* otherwise clean, siloxane-terminated (0001) surface of α-quartz SiO₂ at an adsorbed HBr coverage of 7.0 nm⁻², A = 1.44 nm² per surface cell: HSE06//r2SCAN+rVV10 (remark: a rebuilt layer, which a real surface needn't reach) change in the vacuum level from the unmodified surface, with potentials aligned deep in the slab -0.60 eV
* initially bare tetragonal SrTiO3(001), TiO2-ended, after replacing 5.0 O per nm² by S, 1.21 nm² cell: rev-vdW-DF2//r2SCAN+rVV10 (remark: a rebuilt layer, which a real surface needn't reach) change in the vacuum level from the unmodified surface, with potentials aligned deep in the slab 0.73 eV
* H/GaN(10-10) with 12.2 H atoms nm⁻² adsorbed on the originally clean surface, A = 0.99 nm² per surface cell: r2SCAN+rVV10 change in the vacuum level from the unmodified surface, with potentials aligned deep in the slab -0.10 eV